First-principles data

crystal & case & theory & remark & result \\
\hline
clean W(110) & reaction MoO2(acac)2 → C10H13MoO6* + H* (by C-H scission; MoO2(acac)2 = bis(acetylacetonato)dioxomolybdenum) at a full inhibitor layer of bis(dimethylamino)dimethylsilane (bound by SiMe2(NMe2)2 → SiC4H12N* + C2H6N*; 1.3 per nm²), less one molecule per cell,, in-plane cell area 1.48 nm² & r2SCAN+rVV10 & not checked against measurements & ΔE_TS (vs. separated reactants) -5.64 eV; surface reaction barrier starting from the adsorbed state 0.48 eV; ΔE_TS = E_TS(with inhibitor) − E_TS(without inhibitor), best site on each surface 0.67 eV; reaction energy from the separated reactants to the adsorbed products -6.53 eV \\
amorphous SiO2 with 4.1 OH per 100 Å² of surface & reaction O-[C3H9Si]* + GaMe3 → O-GaMe2* + [C3H9Si]Me (GaMe3 = trimethylgallium) at a full inhibitor layer of (dimethylamino)trimethylsilane (bound by SiMe3(NMe2) + H* → SiC3H9* + C2H7N; 2.8 per nm²), lateral cell area 1.45 nm², under 10 Pa of gas & transition-state theory on r2SCAN+rVV10 & not checked against measurements; one patch of a glass that a learned potential made; the slab has a lower form; with estimated vibrations & log10 of the prefactor of the reaction from the adsorbed state in s⁻¹ at 250 °C 9.0; lg(k/s⁻¹) for the reaction starting from the adsorbed state, 250 °C -10.9 \\
surface-hydroxylated (-111)-oriented monoclinic HfO2 carrying 2.3 terminally bound and 2.3 bridged OH per nm² & reaction O-H* + Ru(EtCp)2 → O-Ru(EtCp)* + EtCpH (Ru(EtCp)2 = bis(ethylcyclopentadienyl)ruthenium), lateral cell area 1.31 nm², under 10 Pa of gas & transition-state theory on ωB97M-V//r2SCAN+rVV10 & r2SCAN+rVV10 missed its lab check on sticking probabilities; an upper limit & log10 of the net rate per site in s⁻¹ at 150 °C, ignoring competing reactions -16.4; log10 of the net rate per site in s⁻¹ at 250 °C, ignoring competing reactions -13.1; log10 of the net rate per site in s⁻¹ at 350 °C, ignoring competing reactions -11.1; log10 of the net rate per site in s⁻¹ at 450 °C, ignoring competing reactions -9.7 \\
clean Cu(111) & reaction C7H5O2* → C7H5O* + O* at a full inhibitor layer of benzoic acid (bound by PhCOOH → C7H5O2* + ½ H2; 5.4 per nm²), in-plane cell area 1.48 nm² & r2SCAN+rVV10 & this method missed its lab check on layers' densities and losses; other bonds change too; the products may lie far above their lowest places & reaction energy ΔE, products in the adsorbed state 2.00 eV \\
clean Ru(0001) & reaction Ru(tmm)(CO)3 → C7H5O3Ru* + H* (by C-H scission; Ru(tmm)(CO)3 = tricarbonyl(trimethylenemethane)ruthenium) at a full inhibitor layer of benzoic acid (bound by PhCOOH → C7H5O2* + ½ H2; 1.9 per nm²), lateral cell area 1.57 nm², under 10 Pa of gas & transition-state theory on optB88-vdW//r2SCAN+rVV10 & not checked against measurements; assumes that the H is carried off; the inhibitors move aside, over an unknown barrier; with estimated vibrations & log10 of the net rate per site in s⁻¹ at 150 °C, ignoring competing reactions -16.6; log10 of the net rate per site in s⁻¹ at 250 °C, ignoring competing reactions -13.7; log10 of the net rate per site in s⁻¹ at 350 °C, ignoring competing reactions -11.7 \\
TiN(111) covered by a complete O layer continuing the N sublattice, with H on one third of the O atoms & reaction O-H* + Ru(PhEt)(Et-chd) → O-Ru(Et-chd)(PhEt·H)* (Ru(PhEt)(Et-chd) = (1-ethyl-1,4-cyclohexadiene)(ethylbenzene)ruthenium), lateral cell area 0.93 nm², under 10 Pa of gas & transition-state theory on rev-vdW-DF2//r2SCAN+rVV10 & this method missed its lab check on sticking probabilities; a higher saddle may lie on the way; a structure isn't fully relaxed; crowded by its periodic images; the path runs on past a lower product; the product can fall back, so it assumes a further step that takes 1 s; with estimated vibrations & log10 of the net rate per site in s⁻¹ at 150 °C, ignoring competing reactions -17.8; log10 of the net rate per site in s⁻¹ at 250 °C, ignoring competing reactions -17.7; log10 of the net rate per site in s⁻¹ at 350 °C, ignoring competing reactions -17.6; log10 of the net rate per site in s⁻¹ at 450 °C, ignoring competing reactions -17.5 \\
bare Mo(110) & reaction [C5H13O2Si]* + Ru(tmm)(CO)3 → [C5H13O2Si]Ru(tmm)(CO)2* + CO (Ru(tmm)(CO)3 = tricarbonyl(trimethylenemethane)ruthenium) at a full inhibitor layer of trimethoxy(propyl)silane (bound by Si(nPr)(OMe)3 → SiC5H13O2* + CH2O* + ½ H2; 2.0 per nm²), 1.54 nm² cell, gas at 10 Pa & transition-state theory on rev-vdW-DF2//r2SCAN+rVV10 & not checked against measurements; from a constrained structure, not a true saddle; the final products' energy is unknown; with estimated vibrations & log10 of the net rate per site in s⁻¹ at 150 °C, ignoring competing reactions -20.2; log10 of the net rate per site in s⁻¹ at 250 °C, ignoring competing reactions -16.9 \\
amorphous TiO2 with 4.1 OH per 100 Å² of surface & TiCl4 adsorbed on a full inhibitor layer of (dimethylamino)trimethylsilane (bound by SiMe3(NMe2) + H* → SiC3H9* + C2H7N; 3.4 per nm²), lateral cell area 1.46 nm², under 10 Pa of gas & transition-state theory on r2SCAN+rVV10 & not checked against measurements; one patch of a glass that a learned potential made; with estimated vibrations & log10(equilibrium coverage) of the molecularly adsorbed species at 250 °C, as a fraction of sites and with reactions neglected -3.6 \\
AlN(0001), with NH2 on three in four of the top Al atoms and NH3 on the rest, carrying the product of N-H* + Mo(NMe2)4 → N-Mo(NMe2)3* + HNMe2 & reaction Mo(NMe2)3* + H2 → MoH(NMe2)2* + HNMe2, 1.00 nm² cell & HSE06-D3(BJ)//r2SCAN+rVV10 & not checked against measurements; the polar slab has an unscreened field; the precursor's own reaction is doubtful; the reference surface relaxed to a lower form & surface reaction barrier starting from the adsorbed state 1.20 eV; ΔE_TS (vs. separated reactants) 1.10 eV; overall energy change of reaction from isolated reactants to isolated products -0.13 eV \\
hydroxylated monoclinic ZrO2(-111), with 4.5 bridging OH per nm², carrying the product of O-H* + MoOCl4 → O-MoOCl3* + HCl & reaction MoOCl3* + H2 → MoHOCl2* + HCl, lateral cell area 1.33 nm², under 10 Pa of gas & transition-state theory on r2SCAN+rVV10 & not checked against measurements & log10 of the net rate per site in s⁻¹ at 150 °C, ignoring competing reactions -11.3; log10 of the net rate per site in s⁻¹ at 250 °C, ignoring competing reactions -8.6; log10 of the net rate per site in s⁻¹ at 350 °C, ignoring competing reactions -6.8; log10 of the net rate per site in s⁻¹ at 450 °C, ignoring competing reactions -5.5 \\
wurtzite-type CoO(0001) surface with a bridging OH coverage of 5.7 nm⁻² (model of the native oxide of Co) & reaction C3H9OSi* + H2 → C3H10OSi + H* at a full inhibitor layer of (dimethylamino)trimethylsilane (bound by SiMe3(NMe2) + H* → SiC3H9* + C2H7N; 2.8 per nm²), lateral cell area 1.40 nm², under 10 Pa of gas & transition-state theory on optB88-vdW//r2SCAN+rVV10 & r2SCAN+rVV10 missed its lab check on layers' densities and losses; this method nearly closes the oxide's gap & log10 of the reverse rate constant in s⁻¹ at 250 °C 11.8; E_A (Arrhenius) for volatile product desorption at 250 °C 1.03 eV; log10 of the desorption rate constant of the gaseous product in s⁻¹ at 250 °C 8.3; log10 of the reaction probability per surface collision at 250 °C -12.1 \\
amorphous Si3N4 with 4.3 NH2 and 4.3 NH per 100 Å² of surface & reaction [C2H4S2]H* + Ru(EtCp)2 → [C2H4S2]Ru(EtCp)* + EtCpH (Ru(EtCp)2 = bis(ethylcyclopentadienyl)ruthenium) at a full inhibitor layer of 1,2-ethanedithiol (bound by ethanedithiol + NH2* → C2H5S2* + NH3; 3.4 per nm²), in-plane cell area 1.16 nm² & rev-vdW-DF2//r2SCAN+rVV10 & not checked against measurements; crowded by its periodic images; its edge-sharing tetrahedra may be unusually reactive; one patch of a glass that a learned potential made; the reference layer relaxed to a lower form; the slab has a lower form & surface reaction barrier starting from the adsorbed state 1.64 eV \\
H/Si(110) (1 H on each first-layer Si) & GeCl4 adsorbed, lateral cell area 1.25 nm², under 10 Pa of gas & transition-state theory on rev-vdW-DF2//r2SCAN+rVV10 & not checked against measurements & log10(equilibrium coverage) of the molecularly adsorbed species at 250 °C, as a fraction of sites and with reactions neglected -9.6 \\
clean Pt(111) & methoxo(methyl)bis(methylcyclopentadienyl)hafnium adsorbed, lateral cell area 1.07 nm², under 10 Pa of gas & transition-state theory on optB88-vdW//r2SCAN+rVV10 & not checked against measurements; its electronic state is in doubt & log10(equilibrium coverage) of the molecularly adsorbed species at 250 °C, as a fraction of sites and with reactions neglected 0.0 \\
amorphous Al2O3 with 7.2 OH per 100 Å² of surface & reaction [C5H7O2]* + Hf(NMe2)4 → NMe2* + [C5H7O2]Hf(NMe2)3* (Hf(NMe2)4 = tetrakis(dimethylamido)hafnium) at a full inhibitor layer of acetylacetone (enol) (bound by Hacac + OH* → C5H7O2* + H2O; 3.6 per nm²), lateral cell area 1.11 nm², under 10 Pa of gas & transition-state theory on optB88-vdW//r2SCAN+rVV10 & not checked against measurements; from a constrained structure, not a true saddle; one patch of a glass that a learned potential made; the product can fall back, so it assumes a further step that takes 1 s; the slab has a lower form; the top may be a constrained point on the way into the layer; with estimated vibrations & log10 of the net rate per site in s⁻¹ at 150 °C, ignoring competing reactions -22.0; log10 of the net rate per site in s⁻¹ at 250 °C, ignoring competing reactions -18.8 \\
unpassivated, adsorbate-free p(2x2) Ge(100) with asymmetric surface dimers & reaction Si3H8 → Si2H5* + SiH3*, in-plane cell area 1.28 nm² & r2SCAN+rVV10 & - & Si-Ge distance at the transition state (a bond that the reaction forms, shorter of two) 2.53 Å; Si-Ge distance at the transition state (a bond that the reaction forms, longer of two) 2.57 Å; Si-Si distance at the transition state, for a bond that the reaction breaks 2.59 Å; lower bound on ν_imag of the transition state 357 cm⁻¹ \\